DFT results

* Ni2CoV2Si4 (P3m1): PET-OMat-S (machine-learned potential) bulk modulus 156 GPa
* Zn2SiSe4 (Fd-3m): optPBE-vdW (remark: without LO-TO splitting) top optical phonon 324 cm-1
* Co21Mn2B6 (Fm-3m), under 6 GPa pressure: r²SCAN volume 9 Å³/atom
* Cu4Y3Ge4 (Immm), uniaxial strain ε = +1.5% along [001]: HSE06 volume 18 Å³/atom